* H$_{2}$* on H-precovered Rh(111), 7.9 H nm⁻², 1.01 nm² cell: rev-vdW-DF2 d$_{min}$(H–Rh), adsorbate H to surface Rh 1.69 Å, H-H bond length of the adsorbed species 0.92 Å